{"compound": "SnGe3S2Se2", "space_group": "Cm", "system": "neutral Ge-on-Sn antisite (3-fold site), 32-atom cell", "method": "evGW0@r²SCAN", "computed maximum bandgap in the neighbourhood of the Fermi energy [eV]": 1.301, "computed energy gap between occupied and unoccupied states [eV]": 1.301}
{"compound": "LuGaB2O5N", "space_group": "P1, no. 1", "system": "short dopant–dopant distance", "method": "MACE-MPA-0 (machine-learned potential)", "binding energy Eb of the defect pair (negative for attraction) [eV]": 0.409}